{"formula": "isolated Ni adatom on Ag(111) at an A step (square microfacet)", "xc": "DFT (PBEsol)", "remark": "the same calculation in r2SCAN+rVV10 missed its lab check on metal adatoms; functionals disagree on its spin", "adsorption energy at the step's foot, from the free atom (negative if bound) [eV]": -3.957}
{"formula": "isolated Sn adatom on Co(0001) at an A step (square microfacet)", "xc": "RPBE", "remark": "the same calculation in r2SCAN+rVV10 missed its lab check on metal adatoms", "adsorption energy at the step's foot, from the free atom (negative if bound) [eV]": -4.039}
{"formula": "isolated Cr adatom on Ru(0001) at an A step (square microfacet)", "xc": "r2SCAN+rVV10", "remark": "this method missed its lab check on metal adatoms; functionals disagree on its spin; the slab's magnetism may be an artefact", "adsorption energy at the step's foot, from the free atom (negative if bound) [eV]": -4.039}
{"formula": "one Cu adatom at the triangular-microfaceted B step of the Pd(111) surface", "xc": "r2SCAN+rVV10", "remark": "this method missed its lab check on metal adatoms; the slab's magnetism may be an artefact", "adsorption energy at the step's foot, from the free atom (negative if bound) [eV]": -4.017}
{"formula": "one Nb adatom at the triangular-microfaceted B step of the Al(111) surface", "xc": "DFT (PBEsol)", "remark": "the same calculation in r2SCAN+rVV10 missed its lab check on metal adatoms; the adatom is metastable, as it's lower once it enters or rearranges the surface; the adatom is partly embedded, or the surface buckles under it", "adsorption energy at the step's foot, from the free atom (negative if bound) [eV]": -6.065}